Task: estimate the rev-vdW-DF2 result for the band of the symmetric C-H stretch of CH2 bonded to C and Mo (one mode per cell) at the reacting site after the step O-MoCl4* + BEt3 → O-MoEtCl3* + BEt2Cl (earlier: MoCl5 binds at O-H and loses Cl as HCl) on alpha-cristobalite SiO₂ (101) surface carrying 4.9 × 10¹⁴ single silanols/cm² (1.6 nm² supercell) (remark: the product may have lower forms).
Answer: mean length of the stretching bonds 1.097 Å

Q: What does r2SCAN give for a Si dangling bond (backed by two O and one Si) with added OH near the interface of SiO2 on Si(111) (1.4 Å into the amorphous SiO2 from interface 1) (remark: one site in one model; this method missed its lab check)?
A: The O-H bond length (charge state 0) is 0.968 Å, the harmonic O-H stretch wavenumber (charge state 0) is 3684 cm-1, the anharmonic O-H stretch wavenumber (charge state 0) is 3478 cm-1, the harmonic O-D stretch wavenumber (charge state 0) is 2682 cm-1 and the anharmonic O-D stretch wavenumber (charge state 0) is 2573 cm-1.

Task: estimate the HSE06//r2SCAN+rVV10 result for one adsorbed germanium atom on a dimerized Si(100)-(2×1) surface whose dimer atoms each carry a single hydrogen atom (remark: the same calculation in r2SCAN+rVV10 missed its lab check on barriers).
Answer: hopping diffusion barrier in the easiest direction 1.192 eV and hopping diffusion barrier in the second easiest direction 1.379 eV

Q: What does G0W0@ωB97X-D3(BJ)//ωB97X-D3(BJ) give for gaseous RuCl(CO)3 (name: tricarbonylchlororuthenium) (remark: not checked against measurements)?
A: The binding energy of occupied level 19 (counted from the highest, with levels of like energy grouped) is 35.2 eV and the binding energy of occupied level 20 (counted from the highest, with levels of like energy grouped) is 36.1 eV.

Task: estimate the r2SCAN result for the P63mc phase of ZnO incorporating 2.6×10²¹ As atoms per cm³ in place of 6.25% of its Zn atoms (supercell with periodic neutral dopants, lattice constants from r2SCAN for the undoped host, m site, no spin-orbit) (remark: not checked against measurements).
Answer: Fermi level above the conduction band edge (undoped host with as many electrons in jellium) 1.785 eV

Task: estimate the r2SCAN+rVV10 result for HfO₂:(La,H) in the polar Pca2₁ phase, 3.12% cation-site La and 1.56% anion-site H (zero stress, single Hf₃₁LaO₆₃H SQS, homogeneous polarization switching via the tetragonal phase).
Answer: volume per cation site (at the transition state) 33.43 Å³ and calculated band gap (at the transition state) 4.93 eV

Q: What does r2SCAN give for C on O's site near the interface of amorphous HfO2 on amorphous In3GaZn2O8 (0.5 Å into the amorphous In3GaZn2O8 from interface 1) (remark: one site in one model; one charge is only metastable; the glass itself may hold the carrier; the same calculation in HSE06 missed its lab check)?
A: The transition level above valence band of amorphous In3GaZn2O8 (-1/-2) is 2.03 eV.

Task: estimate the PBEsol on r2SCAN+rVV10 geometries result for a shorted metal-ferroelectric-metal structure of Pca2_1 Hf₀.₅Zr₀.₅O₂(001) with Mo(110) as top and bottom electrodes (8 cation planes thick, ordered alloy, bcc Mo strained to fit the film, abrupt single-domain model, polarization counted from cubic fluorite, with Zr in place of all the outermost cations at its top interface) (remark: not checked against measurements).
Answer: difference between the polarities in the two interfaces' mean electron barrier (polarized up minus down) 0.25 eV and energy difference between the polarities (polarized up minus down) -0.03 J/m²

Task: estimate the HSE06 result for an O vacancy near the interface of amorphous La2O3 on amorphous SiO2 (4.0 Å into the amorphous La2O3 from interface 2, at a site bonded to 4 La) (remark: one site in one model; a metastable level; the glass itself may hold the carrier; the defect moves or rebonds away from this site; not converged with the cell's size; a lower structure may be missing; this method missed its lab check; includes rebonding).
Answer: vertical level above valence band of amorphous La2O3 (charge +2 to +1) 4.69 eV, vertical level above valence band of amorphous La2O3 (charge +1 to +2) 2.14 eV and mass-weighted displacement ΔQ between the charge states (+2/+1) 25.5 amu^½ Å

Q: What does one-shot HSE06 on r2SCAN+rVV10 orbitals and geometries give for anatase TiO₂ (101) (bulk I41/amd, free-standing slab, 6 cation layers) (2×1 cell, bare, 1 Y_Ti + 1 H_i per 39 Å² cell, dopants in the outermost cation layer) (remark: not checked against measurements; the k-mesh can miss a band edge)?
A: The ionisation energy (face near the dopants) is 6.87 eV and the ionisation energy (far face) is 8.37 eV.

Task: estimate the RPBE//rev-vdW-DF2 result for (CH₃)₃CN elimination from Mo((CH₃)₃CN)2(N(CH₃)₂)2* to Mo((CH₃)₃CN)(N(CH₃)₂)2* + (CH₃)₃CN* on Mo(110) with a CO precoverage of 9.1 per nm² (1.75 nm² surface supercell) (remark: the barrier may be far too high, as the path may not begin at the reactant's lowest pose; the layer rearranges into a higher form than its reference, and a lower one may exist; only an estimate, as no saddle converged).
Answer: energy of the transition state relative to the gas-phase reactant 8.15 eV

Q: What does r2SCAN+rVV10 give for P21/c monoclinic HfO₂ with cation-site V (12.5%) and anion-site N (6.25%) (unstressed, disorder represented by a single Hf₂₈V₄O₆₀N₄ quasirandom cell) (remark: not checked against measurements)?
A: The Hill bulk modulus is 170 GPa and the Hill shear modulus is 81 GPa.

Q: What does HSE06 give for an O vacancy with added 2 F near the interface of SiO2 on Si0.75Ge0.25(001) strained to Si (a-SiO₂ side of interface 1, d = 0.4 Å) (remark: one site in one model; not checked against measurements)?
A: The binding energy (positive if bound) relative to 2 separate atoms of interstitial F 5.3 Å into the amorphous SiO2 (Fermi level at the VBM of Si0.75Ge0.25) is 4.39 eV, the binding energy (positive if bound) relative to 2 separate atoms of interstitial F 5.3 Å into the amorphous SiO2 (Fermi level at mid-gap of Si0.75Ge0.25) is 3.48 eV and the binding energy (positive if bound) relative to 2 separate atoms of interstitial F 5.3 Å into the amorphous SiO2 (Fermi level at the CBM of Si0.75Ge0.25) is 2.57 eV.

Q: What does harmonic transition-state theory on optB88-vdW//rev-vdW-DF2 give for the elementary step O₂* → 2O* on Rh(211) with a Cl precoverage of 5.6 × 10¹⁴ atoms/cm² (1.07 nm² surface supercell) (remark: the same calculation in rev-vdW-DF2 missed its lab check on clean surfaces' barriers; the saddle is mainly another motion than the bond's breaking)?
A: The log10 of the backward rate constant in s⁻¹ (300 °C, per site at unit coverages) is -4.0.

Task: estimate the r2SCAN result for a Zn atom (bonded to 4 O; to 5 O without the defect; 2.27 Å from the defect) at an O vacancy (charge +2; the missing O was bonded to 2 In, 1 Ga and 1 Zn; nearest metals Zn at 2.3 Å, In at 2.5 Å, In at 2.7 Å, Ga at 2.9 Å and In at 3.1 Å) in amorphous In-Ga-Zn oxide (In:Ga:Zn = 3:1:1) (remark: such values missed their lab check; a learned potential made the glass).
Answer: quadrupole coupling C_Q of ⁶⁷Zn 18.6 MHz and field-gradient asymmetry η 0.73

Task: estimate the r2SCAN result for Al-site Cd at the 30° P-core Shockley partial in aluminium phosphide [F4̄3m] (Burgers vector 1/6⟨112⟩, line along ⟨110⟩, glide plane (111), core structure: glide set, with its core atoms paired along the line, one defect per 15.5 Å of line).
Answer: distance from Cd to its nearest atom (at the core, charge -1) 2.54 Å, Löwdin charge of Cd (at the core, charge -1) 1.30 e, distance of its best site from the core's centre (charge -1) 1.8 Å and excess Voronoi volume of its best site in the clean core (charge -1) 8.7 %